Calculated properties

Compound, Symmetry, System, Functional, Remark, Result
LiTlCl2, Cmcm, +1.5% biaxial strain in the (010) plane, sX-LDA, -, "calculated direct gap Eg,dir 4.233 eV"
HfSi2O6, "Cm, monoclinic", lattice parameters set to HfTi2O6 values, r2SCAN meta-GGA, -, mean nearest-neighbor separation 1.875 angstrom; average of the 6 shortest interatomic distances from the Si site 1.924 angstrom
CsK3Ag2As2, "Pm, monoclinic", -, GGA-PBEsol, -, E_f -0.36 eV atom⁻¹
Sc2Ti4C3, C2/m, -, DFT-LDA, -, electronic density of states near the Fermi level (within about 0.2 eV) 0.670 states/eV per atom
Hf3ZrO8, "P1, triclinic", -, r2SCAN meta-GGA, -, E_f -3.77 eV atom⁻¹
Cs2Ac2SeS3, Pm, "+1.6% uniaxial strain along [100], other dimensions held", GGA-PBEsol, without LO-TO splitting, highest optical phonon frequency at Γ 226 cm^-1
Sn5SSe3Te, "R3m, rhombohedral", -, r2SCAN meta-GGA, doubtful: the gap is so narrow that the bands may be inverted, CBM effective mass 0.15 m₀
TiPH, F-43m, -, GGA-PBEsol, -, average volume per atom 13.7 Å³ per atom
orthorhombic Cd2SnO4, -, under uniaxial strain of +2.25% in the [001] direction, DD-RSH-CAM, -, calculated bandgap 3.03 eV
Cd4TeSe3, "Pm-3m, cubic", -, PET-OMat-S (machine-learned potential), -, average volume per atom 25.1 Å³ per atom
Li2TaNbO6, R3, -, PET-OMAD-S (machine-learned potential), -, average volume per atom 10.5 Å³ per atom
BaLaAl2Ge2, P-3m1, -, SCAN+rVV10, doubtful: it includes the strain energy of another functional's geometry, E_f -0.66 eV atom⁻¹